DFT results

Crystal; Space group; Case; Theory; m_e* [mₑ]
CTe2; P4_2/mnm, No. 136; -; HSE06+D3; 0.70
CdLi2Te2; P2_1/m, No. 11; under 1 GPa; r2SCAN+rVV10; 0.33
Lu2S2Te; Immm; -; rev-vdW-DF2; 0.53
TeAsBr; P3m1, No. 156; -; DFT-LDA; 0.20